Computed values

LDA predicts that a two-dimensional crystal of SiMoN2H4 (Amm2) (thickness of 2 layers) has a cleavage energy Ecl of 0.3 J/m2. PBE+D3(BJ) predicts that a (11-20)-oriented surface of MgZnSe2 (P3m1) (film 8.3 angstroms in thickness) has an ionization energy of 6.1 eV.